First-principles data

Calculations on P on Si's site next to a vacancy of N in β-Si3N4 (P63/m) (charge +2, on the N site with 3 Si at 1.73 to 1.74 Å) with r²SCAN (remark: such values missed their lab check) yield an initial-state N 1s binding-energy shift from the perfect crystal (one atom 2.1 Å from the defect's centre) of 1.73 eV, an initial-state N 1s binding-energy shift from the perfect crystal (one atom 2.2 Å from the defect's centre, the lower in value of 2 sorts there) of 1.69 eV, an initial-state N 1s binding-energy shift from the perfect crystal (one atom 2.2 Å from the defect's centre, the higher in value of 2 sorts there) of 1.75 eV, an initial-state N 1s binding-energy shift from the perfect crystal (mean over 2 atoms 2.9 Å from the defect's centre) of 1.23 eV, an initial-state N 1s binding-energy shift from the perfect crystal (one atom 3.0 Å from the defect's centre) of 1.15 eV and an initial-state N 1s binding-energy shift from the perfect crystal (one atom 3.4 Å from the defect's centre) of 1.24 eV. With r²SCAN, we obtain for the germanium–nitrogen complex (Ge_Al–N_i) in wurtzite AlN (in the q = -2 charge state) (remark: such values missed their lab check) an initial-state N 1s binding-energy shift from the perfect crystal (one atom 3.6 Å from the defect's centre) of -0.51 eV, an initial-state N 1s binding-energy shift from the perfect crystal (mean over 2 atoms 4.4 Å from the defect's centre) of -1.58 eV and an initial-state N 1s binding-energy shift from the perfect crystal (one atom 5.0 Å from the defect's centre) of -1.52 eV. With r²SCAN, we obtain for the fluorine–fluorine complex (F_N–F_N) in wurtzite GaN (in the q = +2 charge state) (remark: such values missed their lab check) an initial-state N 1s binding-energy shift from the perfect crystal (one atom 2.7 Å from the defect's centre, the lower in value of 2 sorts there) of 0.90 eV, an initial-state N 1s binding-energy shift from the perfect crystal (one atom 2.7 Å from the defect's centre, the higher in value of 2 sorts there) of 0.97 eV, an initial-state N 1s binding-energy shift from the perfect crystal (one atom 3.3 Å from the defect's centre) of 0.79 eV, an initial-state N 1s binding-energy shift from the perfect crystal (one atom 3.5 Å from the defect's centre) of 0.95 eV, an initial-state N 1s binding-energy shift from the perfect crystal (one atom 4.2 Å from the defect's centre) of 0.80 eV and an initial-state N 1s binding-energy shift from the perfect crystal (one atom 4.3 Å from the defect's centre) of 0.83 eV. Calculations on the fluorine–oxygen complex (F_O–O_N) in Si2N2O (Cmc2_1) (in the q = 0 charge state) with r²SCAN (remark: such values missed their lab check) yield an initial-state N 1s binding-energy shift from the perfect crystal (one atom 3.6 Å from the defect's centre) of -0.04 eV, an initial-state N 1s binding-energy shift from the perfect crystal (one atom 4.0 Å from the defect's centre) of 0.17 eV, an initial-state O 1s binding-energy shift from the perfect crystal (one atom 4.3 Å from the defect's centre) of -0.29 eV, an initial-state O 1s binding-energy shift from the perfect crystal (one atom 4.5 Å from the defect's centre) of 0.15 eV, an initial-state N 1s binding-energy shift from the perfect crystal (one atom 4.7 Å from the defect's centre) of 0.00 eV and an initial-state N 1s binding-energy shift from the perfect crystal (one atom 4.9 Å from the defect's centre) of 0.05 eV.